{"formula": "In2Se3 monolayer (α-In2Se3 type)", "case": "in a form that is polar, but stacked as AbBaC, on its own relaxed lattice", "xc": "DFT-PBEsol", "remark": "not checked against measurements", "energy relative to the polar phase [meV per 5-atom cell]": 8.99}
{"formula": "an α-In2Se3-type monolayer of Ga2Se3", "case": "at -4% biaxial strain, in a form with sixfold metals and the middle anion centred (AbCaB), on the polar form's lattice", "xc": "DFT (LDA)", "remark": "not checked against measurements; the gap closes away from the polar form, so it's sensitive to the k-mesh", "energy relative to the polar phase [meV per 5-atom cell]": 129.98}
{"formula": "an α-In2Se3-type monolayer of Ga2S3", "case": "in a form with sixfold metals and the middle anion moved along a lattice vector, on the polar form's lattice", "xc": "DFT-r2SCAN", "remark": "not checked against measurements", "energy relative to the polar phase [meV per 5-atom cell]": 75.21}
{"formula": "monolayer In2S3 in the α-In2Se3 structure", "case": "in a form with sixfold metals and the middle anion centred (AbCaB), on its own relaxed lattice", "xc": "r2SCAN+rVV10", "remark": "not checked against measurements", "energy relative to the polar phase [meV per 5-atom cell]": -20.46}